First-principles data

PrNi2 (Fd-3m); r²SCAN; plasma energy ħω_p (r2SCAN) 3.38 eV; r2SCAN square-wire resistivity ρ (w = 8 nm, T = 300 K) 36.1 micro-ohm cm; phonon contribution to the resistivity at 77 K (Ziman formula, r2SCAN meta-GGA) 4.31 micro-ohm cm; electron transport lifetime τ_tr at 300 K (Drude model, r2SCAN) 18.9 fs; r2SCAN phonon-limited TCR at 300 K 0.350 % per K; resistivity anisotropy ρ_max/ρ_min (r2SCAN) 1.00
Ba2LaFeO6 (Fm-3m); r2SCAN+U; average volume per atom 14.8 Å^3/atom
Mn2SbTe (P-6m2, No. 187), (0001) facet; r²SCAN; surface energy per unit area 0.49 J m-2
Zn3Te2S (Cmc21); r2SCANh (remark: without LO-TO splitting); highest optical phonon frequency at Γ 298 cm⁻¹